cubic boron nitride, N self-interstitial (N(i)), charge 0, spin 1/2, about D2 symmetry, nucleus: B with 4 N at 1.44 to 1.60 Å, 1.44 Å from the atom with the most spin, mean of 4 alike; DFT-HSE06; nuclear quadrupole coupling constant of ¹¹B: 0.70 MHz; η: 0.26; site spin magnetisation (Voronoi-cell integration): 0.016 electrons; atomic s spin population ρs (PAW sphere): 0.003 electrons; p-projected spin magnetization within the atom's PAW sphere: 0.009 electrons
low quartz (silicon dioxide), defect pair of a B dopant on a Si site and a H interstitial defect (B(Si)–H(i)), charge +1, spin 1/2, about C1 symmetry, nucleus: B with 4 O at 1.37 to 1.60 Å, part of the defect, 1.48 Å from the atom with the most spin; DFT-HSE06 (remark: HSE06, which gave the structure, may spread the hole too far); nuclear quadrupole coupling constant of ¹¹B: -1.64 MHz; η: 0.60; site spin magnetisation (Voronoi-cell integration): -0.018 electrons; atomic s spin population ρs (PAW sphere): -0.005 electrons; p-projected spin magnetization within the atom's PAW sphere: -0.014 electrons